Computed values

[rVV10] Ge5SnS5Te [P3m1], -2.4% biaxial strain in the (0001) plane (remark: without LO-TO splitting): highest-frequency Γ mode without LO–TO splitting = 298 cm-1